Calculated properties

With r²SCAN + spin-orbit coupling, we obtain for C15H10ClNO [#2] a spin-splitting energy ΔE (VB) of 0.00 meV, a valence-band spin-splitting strength αv of 0.00 eV Å, a spin-orbit-induced spin splitting in the conduction band of 0.00 meV and a SOC-induced spin-splitting parameter α (conduction band) of 0.00 eV Å.
Calculations on Mg2Zn3Ga2 [#12] with r2SCAN yield a Zn 3d contribution to N(EF) in states per eV per Zn atom of 0.008, a Ga 4s contribution to N(EF) in states per eV per Ga atom of 0.062 and a Ga 4p contribution to N(EF) in states per eV per Ga atom of 0.34.
Calculations on Fe3F8·2H2O [P-1] with r²SCAN+U yield a B/G ratio of 1.54, a longitudinal wave velocity of 5.36 km/s, a shear-wave speed cs of 3.16 km/s, a mean acoustic wave velocity of 3.50 km/s, a Debye temperature θD of 471 K and a lower limit of lattice thermal conductivity of 1.3 W/m·K.
Calculations on SrRhGe [#198] with r2SCAN yield an Im ε_inter at ħω = 3 eV of 7.3 and an Im ε_inter at ħω = 5 eV of 4.8.
With r2SCAN, we obtain for Cu4Zn3Ga2 [#166] an electronic density of states at the Fermi level N(EF) of 0.25 per eV per atom.
With r2SCAN, we obtain for CaIrF6 [#148] a pressure coefficient of the band gap dE_g/dP of -4.4 meV/GPa, a theoretical dE_g/d ln V of 0.05 eV, a theoretical aV (lowest direct gap) of 0.25 eV, a normalized volume derivative of the magnetic moment, (V/M)(dM/dV) of 0.01 and an inverse volume compressibility of 12.3 GPa.
With r2SCAN, we obtain for Mn3NiP4 [#6] a nearest-neighbour Mn–P distance of 2.21 Å and a nearest-neighbour Ni–P distance of 2.26 Å.
With r²SCAN+rVV10, we obtain for C6H18O6OsP3S6 [#15] a valence band edge splitting ΔEv between spin channels of 0.25 eV and an energy of the other spin channel's band edge above the conduction band minimum of 1.80 eV.
With r²SCAN+U, we obtain for SrYPuO6 [P-31c] a nearest-neighbour Pu–O distance of 2.00 Å, a nearest-neighbour Y–O distance of 2.26 Å and a nearest-neighbour Sr–O distance of 2.56 Å.
With r²SCAN+rVV10, we obtain for RbAg2PS4 [#121] a mean Bader effective charge QB of Rb of 0.81 e, a mean Bader effective charge QB of Ag of 0.44 e, a mean Bader effective charge QB of P of 1.55 e and a mean Bader effective charge QB of S of -0.81 e.
With r2SCAN, we obtain for Hf3Ru5B2 [#127] a spectral reflectance R(λ) at 450 nm of 54 %, a spectral reflectance R(λ) at 550 nm of 49 %, a spectral reflectance R(λ) at 633 nm of 46 % and a spectral reflectance R(λ) at 650 nm of 46 %.
Calculations on Ca2RhPt3Sn4 [#115] with r2SCAN yield an energy width ΔE of the hyperbolic window of 0.00 eV and a ⟨ε2^inter⟩ (800–2500 nm) of 39.
Calculations on Sr2CaBiO6 [#148] with r2SCAN yield an O local moment of 0.16 Bohr magnetons.
With r²SCAN+rVV10, we obtain for C24H16F4I2N2 [#2] a pressure coefficient of the band gap dE_g/dP of -44.1 meV/GPa, a theoretical dE_g/d ln V of 0.52 eV, a theoretical aV (lowest direct gap) of 0.36 eV and an inverse volume compressibility of 11.8 GPa.
With r2SCAN, we obtain for Ba2RhPtGe [#129] a number of electrons in occupied 4s states per Ge atom of 1.6, a barycentre of the filled part of the Ge 4s band referenced to the Fermi energy of -8.91 eV, a number of electrons in occupied 4p states per Ge atom of 3.1 and a barycentre of the filled part of the Ge 4p band referenced to the Fermi energy of -2.99 eV.
Calculations on WMo11 [#71] with r2SCAN yield a N(EF) with SOC of 0.52 per eV per atom.
With r²SCAN+rVV10 shifted to the HSE06 gap, we obtain for KIBr [#12] a theoretical absorption onset relative to the band gap of 0.33 eV, an absorption threshold for vertical transitions at α = 10 μm⁻¹ of 3.33 eV, an α at 589 nm (direct transitions only) of 0.00 per μm and a theoretical maximum power conversion efficiency of a 0.5 μm thick solar cell from direct absorption of 2.9 %.
Calculations on LaAlF6 [#166] with r2SCAN yield a ΔEf of -4.15 eV per atom.
With r²SCAN+rVV10 shifted to the HSE06 gap, we obtain for Al2SnTe [I-42d] a theoretical absorption onset relative to the band gap of 0.33 eV, an absorption threshold for vertical transitions at α = 10 μm⁻¹ of 2.31 eV, an α at 589 nm (direct transitions only) of 4.2 per μm and a theoretical maximum power conversion efficiency of a 0.5 μm thick solar cell from direct absorption of 19.1 %.
Calculations on HfTaGe [P4/nmm] with r2SCAN yield a rigidity modulus of 69.2 GPa, a modulus of elasticity in tension of 182 GPa, a Poisson coefficient of 0.32, a theoretical density of 13.1 g/cm3, an inverse volume compressibility of 168 GPa and an AU of 6.7.
With r2SCAN, we obtain for La2MgIr4Sn3 [#115] a mean Bader effective charge QB of La of 1.64 e, a mean Bader effective charge QB of Mg of 1.55 e, a mean Bader effective charge QB of Ir of -1.49 e and a mean Bader effective charge QB of Sn of 0.37 e.
With r2SCAN, we obtain for ScZrCoRh [#216] an Im ε_inter at ħω = 0.5 eV of 67, an Im ε_inter at ħω = 0.75 eV of 28, an Im ε_inter at ħω = 1 eV of 21, an Im ε_inter at ħω = 1.25 eV of 18, an Im ε_inter at ħω = 1.5 eV of 15 and an Im ε_inter at ħω = 2 eV of 20.
Calculations on Sc6PTe3Se2 [C2/m] with r2SCAN yield a ΔEf of -1.59 eV per atom.
With r2SCAN, we obtain for BaAg2Al2 [#139] an Im ε_inter at ħω = 0.5 eV of 23, an Im ε_inter at ħω = 0.75 eV of 25, an Im ε_inter at ħω = 1 eV of 30, an Im ε_inter at ħω = 1.25 eV of 27, an Im ε_inter at ħω = 1.5 eV of 30 and an Im ε_inter at ħω = 2 eV of 17.